DFT results

## Cu3Sc3SiSe8 (P-4)
PET-OMAD-S (machine-learned potential) results
C$_{44}$: 14.23 GPa
Poisson's ratio from the Hill-averaged bulk and shear moduli: 0.406
polycrystalline longitudinal elastic wave velocity v$_l$: 3.710 km/s
v$_t$ (polycrystal): 1.478 km/s
Debye temperature from elastic wave velocities: 173.2 K